According to r²SCAN+rVV10, SiH2(NEt2)2 adsorbed on α-quartz SiO2(0001) with 9.7 geminal silanols per nm² (intact molecule, surface coverage 0.70 nm^-2) has a net Bader charge on the adsorbate of 0.11 e and a vacuum level shift on adsorption of -0.86 eV.
According to LAK on r²SCAN geometries, a Zn atom (bonded to 4 O and 1 H; to 5 O without the defect; 1.87 Å from the defect) at an O vacancy holding two H (charge 0; as two H on metals; the missing O was bonded to 1 In and 3 Zn; nearest metals Zn at 1.9 Å, Zn at 2.1 Å, In at 2.1 Å, Zn at 2.8 Å and Zn at 3.3 Å) in amorphous oxide with a metal composition of In:Ga:Zn = 3:1:1 (remark: such values missed their lab check; a learned potential made the glass) has a quadrupole coupling C_Q of ⁶⁷Zn of -21.8 MHz.
According to rev-vdW-DF2//r²SCAN+rVV10, the reaction HCl(g) → HCl(surface, split or whole) on initially bare rutile SnO2(110), after adsorbing 4.7 HCl per nm² (1.29 nm² cell) (remark: not checked against measurements; sensitive to the slab's thickness) has a mean reaction energy (from zero up to this coverage) of -1.83 eV and a mean reaction energy (from 3.1 per nm² up to this coverage) of -1.48 eV.
At the ωB97M-V//ωB97X-D3(BJ) level, Te(OH)⁺ formation from gas-phase TeO(OH) (e⁻ + TeO(OH) → Te(OH)⁺ + O + 2e⁻) (remark: not checked against measurements) shows a thermochemical threshold energy at 0 K of 12.31 eV.
At the PBEsol ΔSCF on r²SCAN+rVV10 geometries level, a surface F atom (bonded to Hf; 0.5 Å below the adsorbate-free surface's top heavy atom) beside intact adsorbed acetic acid on surface-fluorinated (-111)-oriented monoclinic HfO2 (fluorine areal density 18.3 nm⁻²) (coverage 0.76 × 10¹⁴ cm⁻²) (remark: its lab check passed, but had no case like this; the surface is metastable, as it has a lower form; a bond of the surface opens) shows a core-level F 1s binding energy (from the vacuum level of the adsorbate-free surface, calibrated to one measured line) of 691.07 eV.
At the r²SCAN+rVV10 level, adsorbed SiHCl3 on unpassivated Si(100) with a p(2×2) buckled-dimer reconstruction (intact molecule, surface coverage 0.85 nm^-2) (remark: at best metastable, as a reacted form is lower in r2SCAN+rVV10) shows a deformation energy of the surface of 0.01 eV, a deformation energy of the adsorbate of 0.01 eV, an interaction energy of the deformed adsorbate and surface of -0.44 eV, a nonlocal dispersion term of the adsorption energy of -0.27 eV, a zero-point energy change on adsorption of 0.01 eV and a highest harmonic wavenumber of the adsorbate of 2311 cm-1.
According to HSE06 on r²SCAN geometries, an O atom (bonded to 1 In, 2 Ga and 1 Zn; 2.96 Å from the defect) at an O vacancy holding one H (charge +1; as H on metal; the missing O was bonded to 2 In and 1 Ga; nearest metals Ga at 1.8 Å, In at 2.1 Å, In at 2.2 Å, Ga at 3.1 Å and Ga at 3.2 Å) in amorphous oxide with a metal composition of In:Ga:Zn = 1:3:2 (remark: such values missed their lab check; a learned potential made the glass) has a quadrupole coupling C_Q of ¹⁷O of -1.52 MHz.
According to LAK on r²SCAN geometries, an O atom (bonded to 1 In and 3 Zn at 1.92 to 2.14 Å) in amorphous oxide with a metal composition of In:Ga:Zn = 1:3:6 (quenched structure 3, no defects) (remark: such values missed their lab check; a learned potential made the glass) has a quadrupole coupling C_Q of ¹⁷O of -1.67 MHz.
At the optB88-vdW//rev-vdW-DF2 level, the CH3C(N)NC(CH2)CHO adsorbate on Cu(111) (remark: the same calculation in rev-vdW-DF2 missed its lab check) shows a formation energy (against CH4(g), H2O(g), NH3(g) and H2(g)) of 7.33 eV.
According to r²SCAN with semicore states, an O atom (bonded to 2 In, 1 Ga and 1 Zn at 1.91 to 2.32 Å) in amorphous oxide with a metal composition of In:Ga:Zn = 1:1:2 (quenched structure 1, no defects) (remark: such values missed their lab check; a learned potential made the glass) has a quadrupole coupling C_Q of ¹⁷O of -1.91 MHz.
At the CCSD(T)//PBE0-D3(BJ) level, the gas-phase reaction TiCl3(OPh) → TiCl3 + OPh (remark: not checked against measurements) shows a bond dissociation enthalpy at 298 K of 331.0 kJ/mol.
At the DFT-HSE06 level, a pair made of hydrogen in an interstitial position and hydrogen in an interstitial position (H(i)–H(i)) in cubic ZnS (ground-state configuration in each charge state) (remark: not checked against measurements) shows a change in formation energy at a hydrostatic volume change of -1.5% (charge 0) of 48 meV, a change in formation energy at a hydrostatic volume change of +1.5% (charge 0) of -46 meV, a change in formation energy at -2% biaxial strain in the (001) plane in the most favourable orientation (charge 0) of 53 meV, a change in formation energy at +2% biaxial strain in the (001) plane in the most favourable orientation (charge 0) of -58 meV, a change in formation energy at -1% strain under uniaxial stress along [110] in the most favourable orientation (charge 0) of 11 meV and a change in formation energy at +1% strain under uniaxial stress along [110] in the most favourable orientation (charge 0) of -17 meV.
At the RPBE + a Boltzmann size-effect model level, TiRe [Pm-3m] (averaged over orientations, single crystal with fully diffuse surfaces) (remark: not checked against measurements; its bulk resistivity comes from a calculation that missed its lab check) shows a square-wire resistivity at 295 K (5 nm wide) of 19.4 μΩ cm, a square-wire resistivity at 295 K (10 nm wide) of 13.0 μΩ cm, a square-wire resistivity at 295 K (20 nm wide) of 9.72 μΩ cm and a square-wire resistivity at 295 K (50 nm wide) of 7.81 μΩ cm.
At the scalar-relativistic PBE0 level, the Fe–Sr pair (neutral atoms, isolated) (lowest state found, E(AB) − E(A) − E(B)) (remark: not checked against measurements) shows an interaction energy (0.6 Å apart) of 905.5 eV, an interaction energy (0.7 Å apart) of 528.7 eV, an interaction energy (0.8 Å apart) of 300.7 eV, an interaction energy (0.9 Å apart) of 174.5 eV, an interaction energy (1 Å apart) of 104.7 eV and an interaction energy (1.1 Å apart) of 64.34 eV.
At the optB88-vdW//rev-vdW-DF2 level, the reaction cyclo[CH(SiH2)CHCHCHCH]* → cyclo[CH(SiH)CHCHCHCH]* + H* on Si-terminated MnP-type RhSi(011) (axes b < a < c) (remark: not checked against measurements) shows a reaction energy (each species adsorbed separately) of 0.11 eV.
According to ωB97M-V//ωB97X-D3(BJ), the gas-phase dissociation MoCl4I⁺ → MoCl3I⁺ + Cl (remark: not checked against measurements; unsure, as CCSD(T) disagrees; a ground state's spin is unsure) has a dissociation energy at 0 K of 1.21 eV.
At the r²SCAN+rVV10 level, a neutral C atom on Si's site in clean Si(001)-2×1, calculated in a cell of four dimers (simulation box cross-sectional area: 1.18 nm2) shows a Hirshfeld charge of the C atom (in the sixth atomic layer) of -0.26 e and a Hirshfeld charge of the C atom (in the ninth atomic layer) of -0.26 e.
According to rev-vdW-DF2, Si2H6 on Si-terminated C54 TiSi2(111) with 8.8 preadsorbed Si atoms per nm² (slab area 1.36 × 10⁻¹⁴ cm² per cell) has a net Bader charge on the adsorbate of -0.04 e, a work function change on adsorption of -0.03 eV and a highest harmonic wavenumber of the adsorbate of 2154 cm-1.
According to scalar-relativistic r²SCAN, the Mo–Ta pair (neutral atoms, isolated) (most stable electronic state found, plus sign indicates excess positive charge on the Ta side) has a dipole moment (0.35 Å apart) of -1.11 D, a dipole moment (0.4 Å apart) of -1.15 D, a dipole moment (0.45 Å apart) of -0.32 D, a dipole moment (0.5 Å apart) of 2.16 D, a dipole moment (0.6 Å apart) of -2.91 D and a dipole moment (0.7 Å apart) of -6.02 D.
At the r²SCAN+rVV10 level, CH2/a-Al2O3 with 7.2 surface OH groups per nm² (intact molecule, surface coverage 0.90 nm^-2) (remark: not checked against measurements; one small patch, and a learned potential made the glass; the surface is metastable, as it has a lower form; at best metastable, as a reacted form is lower in r2SCAN+rVV10; a bond of the surface opens) shows an adsorption energy (negative if bound) of -2.38 eV.
At the DFT-PBEsol level, the 180° (010) wall between ferroelectric domains of Pca21 orthorhombic Hf0.5Zr0.5O2 (with the tetragonal pattern kept and the polar layers in register, cations ordered in planes that alternate along b) (remark: not checked against measurements) shows a wall energy of 351.6 mJ/m², a barrier for the whole wall to move one step (with oxygen staying in its cation tetrahedron) of 46.9 mJ/m² and a change in polarization across the wall (with oxygen staying in its cation tetrahedron) of 109.1 μC/cm².
At the optB88-vdW//rev-vdW-DF2 level, Nb3B4 [Immm] (remark: not checked against measurements) shows a harmonic free energy of formation at 200 °C of -0.732 eV/atom, a harmonic free energy of formation at 300 °C of -0.728 eV/atom and a harmonic free energy of formation at 400 °C of -0.724 eV/atom.
At the harmonic transition-state theory on optB88-vdW//rev-vdW-DF2 level, the dissociation of adsorbed CH3CH(C)CH3 into adsorbed CH3C(C)CH3 and H on the Al/Co-terminated CoAl(110) surface (remark: the same calculation in rev-vdW-DF2 missed its lab check on barriers) shows a log10 of the forward rate constant in s⁻¹ (200 °C) of 6.8, a log10 of the forward rate constant in s⁻¹ (300 °C) of 7.9, a log10 of the forward rate constant in s⁻¹ (400 °C) of 8.7 and a log10 of the backward rate constant in s⁻¹ (300 °C, per site at unit coverages) of 5.0.
At the a collision-limit estimate on CCSD(T)//PBE0-D3(BJ) level, the gas-phase reaction YCl2(NiPr2) → YCl2 + NiPr2 (remark: not checked against measurements) shows a log10 of an upper bound on the high-pressure rate constant in s⁻¹ (200 °C) of -23.5, a log10 of an upper bound on the high-pressure rate constant in s⁻¹ (300 °C) of -15.9 and a log10 of an upper bound on the high-pressure rate constant in s⁻¹ (400 °C) of -10.6.